DFT results

Q: What does DFT-LDA give for B3CFeMn3 (Pm, No. 6)?
A: The magnetization M is 0.8 μB per atom.

Q: What does HSE06 hybrid DFT give for Ni3Sb2Sn2 (010) (Cm, No. 8) (4.0 Å slab) (remark: doubtful: it includes the strain energy of another functional's geometry)?
A: The E_surf is 0.9 J m⁻².

Q: What does HSE06 hybrid DFT give for GeLa3N (100) (P4/mbm, No. 127) (3.5 Å slab)?
A: The D(E) averaged from about 0.2 eV below to about 0.2 eV above EF is 1.239 states/eV per atom.

Task: estimate the WC result for ordered Cs0.4Li0.6Br (C2/m, No. 12) (remark: doubtful: it includes the strain energy of another functional's geometry).
Answer: enthalpy of formation -1.8 eV per atom

Task: estimate the r²SCAN+D4 result for ordered Cd0.75Zn0.25S0.75Te0.25 (R3m, No. 160).
Answer: theoretical widest DOS gap near the Fermi level EF 1.216 eV and theoretical highest occupied to lowest unoccupied eigenvalue gap 1.216 eV

Q: What does MS1 give for Ge substituting for Si (site 1 of 3) in Co2Ni3Si10 (I4/mmm, No. 139) (Ge doping level: 10%)?
A: The D(E) averaged from about 0.4 eV below to about 0.4 eV above EF is 0.172 states/eV per atom.

Task: estimate the PBEsol+SOC result for IrLa3O7 (Cmcm, No. 63) (remark: doubtful).
Answer: magnetization M 0.1 μB per atom

Q: What does r2SCAN meta-GGA give for Ru substituting for Ga (site 2 of 2) in CaGa4O7 (C2/c, No. 15) (site fraction 1/16)?
A: The substitution energy E_sub is 5.2 eV.

Task: estimate the DFT-LDA result for the neutral Cl vacancy in Cl6InMgV (P312, No. 149) (pure-element reservoirs, 27-atom supercell) (remark: doubtful: it includes the strain energy of another functional's geometry).
Answer: defect formation energy 2.8 eV

Task: estimate the DFT-LDA result for AsCsCu (C2/m, No. 12).
Answer: V/N 28 Å3/atom

Q: What does DFT (PBEsol) give for Nb (111) (Fd-3m, No. 227) (6.6 Å slab)?
A: The E_surf is 2.6 J m⁻².
Experimentally, Nb (Im-3m) has a mean surface energy of 2.1 J/m² (high temperature, near melting point).

Task: estimate the MACE-MPA-0 (machine-learned potential) result for BaS3Y2 (P-3m1, No. 164).
Answer: Voigt–Reuss–Hill shear modulus 37.73 GPa, VRH Young's modulus 95.56 GPa, c11 117.7 GPa, c12 38.35 GPa, c13 51.39 GPa and c33 96.34 GPa